Calculated properties

Fe(C2H6NO)(H2O)4²⁺ (aq) (octahedral, sextet, ligand bound by 1 alcohol O and 1 amine N; ligand, in any protonation state: ethanolamine) was studied in B3LYP-D4/C-PCM with no outer waters, where its bond length from Fe to the ligand's alcohol O equals 1.847 Å, its Fe–N(amine) distance equals 2.156 angstrom, its length of the shortest Fe–OH₂ bond equals 2.102 angstrom and its d_max(Fe–OH2) equals 2.152 angstrom.